1. ordered In₀.₈Ga₀.₂As₀.₆Sb₀.₄ in R3m, no. 160, (112̄0)-plane biaxial strain: +0.5%: optB88-vdW total energy per atom referenced to zero strain 0.387 meV per atom, average in-plane stress (tensile positive) 0.395 GPa
2. galena (lead sulphide) in Fm3̄m, no. 225, (111)-plane biaxial strain: +2%: DFT (LDA) total energy per atom referenced to zero strain 4.722 meV per atom, average in-plane stress (tensile positive) 1.596 GPa
3. NbLi₃S₃Te in R3m, no. 160, under biaxial strain of +2% in the (0001) plane, other dimensions fixed: PET-OMat-S (machine-learned potential) total energy per atom referenced to zero strain 1.794 meV per atom, average in-plane stress (tensile positive) 0.456 GPa
4. rock-salt SnSe in Fm-3m, -1.5% uniaxial strain along [111]: optPBE-vdW total energy per atom referenced to zero strain 0.934 meV per atom, longitudinal stress in uniaxial tension (+) or compression (−) -0.693 GPa
5. dihafnium silicide in I4/mcm, no. 140, (001)-plane biaxial strain: +2.4%: DFT (LDA) total energy per atom referenced to zero strain 19.64 meV per atom, average in-plane stress (tensile positive) 7.216 GPa
6. B2Al4P5As in P3m1, +0.75% biaxial strain in the (0001) plane: DFT-PBEsol total energy per atom referenced to zero strain 1.160 meV per atom, average in-plane stress (tensile positive) 1.377 GPa
7. IrAgNiCo in Pmm2, no. 25, uniaxial [010] strain of -0.5%: SevenNet-l3i5 (machine-learned potential) total energy per atom referenced to zero strain 0.237 meV per atom, longitudinal stress in uniaxial tension (+) or compression (−) -1.117 GPa
8. GaAlNP in P3m1, -2.25% uniaxial strain along [11-20], other dimensions held: SevenNet-l3i5 (machine-learned potential) total energy per atom referenced to zero strain 3.530 meV per atom, longitudinal stress in uniaxial tension (+) or compression (−) -3.259 GPa
9. Zn₂MgO₃ in I4/mmm, no. 139, under biaxial strain of +1.6% in the (001) plane, other dimensions fixed: MS-B86bl total energy per atom referenced to zero strain 6.241 meV per atom, average in-plane stress (tensile positive) 5.319 GPa
10. ordered Hf₁.₅Ti₀.₅Rh in P4mm, no. 99, under biaxial strain of -2.25% in the (001) plane, other dimensions fixed: PET-OMAD-S (machine-learned potential) total energy per atom referenced to zero strain 19.19 meV per atom, average in-plane stress (tensile positive) -8.236 GPa
11. ZnCu₂SiS₂Se₂ in Fmm2, no. 42, (001)-plane biaxial strain: -2%: MACE-MPA-0 (machine-learned potential) total energy per atom referenced to zero strain 3.927 meV per atom, average in-plane stress (tensile positive) -1.594 GPa
12. Rb2K3AgO2Te in Pmm2, +1% biaxial strain in the (100) plane: MACE-MPA-0 (machine-learned potential) total energy per atom referenced to zero strain 0.993 meV per atom, average in-plane stress (tensile positive) 0.477 GPa
13. LuBaO₆I in P312, no. 149, (0001)-plane biaxial strain: +3%: DFT-PBEsol total energy per atom referenced to zero strain 18.84 meV per atom, average in-plane stress (tensile positive) 6.085 GPa
14. ordered In₀.₇₅Ga₀.₂₅N in I4̄2m, no. 121, (001)-plane biaxial strain: +3%: DFT-PBEsol total energy per atom referenced to zero strain 11.44 meV per atom, average in-plane stress (tensile positive) 4.152 GPa
15. In5As2Sb3 in R3m, +1.5% biaxial strain in the (11-20) plane: r2SCAN+D4 total energy per atom referenced to zero strain 4.076 meV per atom, average in-plane stress (tensile positive) 1.376 GPa
16. zirconium trisulfide in P2₁/m, no. 11, uniaxial [010] strain of +3%: GFN1-xTB (tight binding) (remark: doubtful: it relaxed to a cell whose proportions differ from the given one's by over 8%) total energy per atom referenced to zero strain 4.376 meV per atom, longitudinal stress in uniaxial tension (+) or compression (−) 2.454 GPa
17. LiSb3O4Cl2 in Amm2, +1% biaxial strain in the (100) plane: DFT-PBEsol total energy per atom referenced to zero strain 1.361 meV per atom, average in-plane stress (tensile positive) 1.309 GPa
18. wurtzite InN in P63mc, -3% biaxial strain in the (10-10) plane: DFT (r2SCAN) total energy per atom referenced to zero strain 20.54 meV per atom, average in-plane stress (tensile positive) -6.865 GPa
19. KInO2 in P63/mmc, +2% biaxial strain in the (11-20) plane: DFT (r2SCAN) total energy per atom referenced to zero strain 6.727 meV per atom, average in-plane stress (tensile positive) 3.622 GPa
20. kesterite CZGS, (110)-plane biaxial strain: -1.5%: MACE-MPA-0+D3(BJ) (machine-learned potential) total energy per atom referenced to zero strain 3.619 meV per atom, average in-plane stress (tensile positive) -2.106 GPa
21. L10 IrV, strained +3.6% in shear between [110] and [001]: MACE-MPA-0 (machine-learned potential) total energy per atom referenced to zero strain 6.242 meV per atom, shear stress τ 4.028 GPa
22. Pt2Mo-type Ni₂Mo, (001)-plane biaxial strain: -3%: PET-OMAD-S (machine-learned potential) total energy per atom referenced to zero strain 32.17 meV per atom, average in-plane stress (tensile positive) -14.39 GPa
23. MnGa2S4 in I-4, +3% biaxial strain in the (001) plane: SevenNet-0 (machine-learned potential) total energy per atom referenced to zero strain 5.365 meV per atom, average in-plane stress (tensile positive) 1.245 GPa
24. tetragonal strontium titanium oxide in I4/mcm, no. 140, strained +2.4% in shear between [110] and [001]: DFT (r2SCAN) total energy per atom referenced to zero strain 2.340 meV per atom, shear stress τ 2.730 GPa
25. SnSiGe2 in Pmm2, -0.8% uniaxial strain along [100]: hybrid DFT (HSE06) total energy per atom referenced to zero strain 0.609 meV per atom, longitudinal stress in uniaxial tension (+) or compression (−) -1.013 GPa
26. Sr2Li2HfSe5 in C2/m, -0.5% biaxial strain in the (001) plane: PET-OMAD-S (machine-learned potential) total energy per atom referenced to zero strain 0.331 meV per atom, average in-plane stress (tensile positive) -0.462 GPa
27. ordered AlP₀.₅As₀.₂₅Sb₀.₂₅ in Amm2, no. 38, under biaxial strain of +1.5% in the (001) plane, other dimensions fixed: DFT (r2SCAN) total energy per atom referenced to zero strain 5.415 meV per atom, average in-plane stress (tensile positive) 2.432 GPa
28. Pt₅Ta in C2/m, no. 12, (001)-plane biaxial strain: -1.5%: MACE-MPA-0 (machine-learned potential) total energy per atom referenced to zero strain 8.080 meV per atom, average in-plane stress (tensile positive) -5.506 GPa
29. BiY₂O₂ in I4/mmm, no. 139, (100)-plane biaxial strain: -2.4%: SevenNet-l3i5 (machine-learned potential) total energy per atom referenced to zero strain 6.655 meV per atom, average in-plane stress (tensile positive) -2.142 GPa
30. ordered Mg₀.₄Cd₀.₆S in Imm2, no. 44, (100)-plane biaxial strain: +1%: DFT-PBEsol total energy per atom referenced to zero strain 1.322 meV per atom, average in-plane stress (tensile positive) 0.893 GPa
31. Zn₃CdMg₂O₆ in P3m1, no. 156, (101̄0)-plane biaxial strain: -0.8%: DFT-PBEsol total energy per atom referenced to zero strain 1.213 meV per atom, average in-plane stress (tensile positive) -2.432 GPa
32. ordered Cd₀.₂₅Hg₀.₇₅S₀.₂₅Te₀.₇₅ in Amm2, no. 38, (001)-plane biaxial strain: +1.6%: HISS (remark: doubtful: the k-mesh, or the interpolation on it, may be too coarse) total energy per atom referenced to zero strain 3.252 meV per atom, average in-plane stress (tensile positive) 0.944 GPa